Calculated properties

## hexagonal DyMg2Cu9 [P63/mmc]
DFT (r2SCAN) results
absorption of a small sphere in water (400 to 700 nm): 23 μm²/μm³
absorption of a small sphere in water (700 to 1350 nm): 2.0 μm²/μm³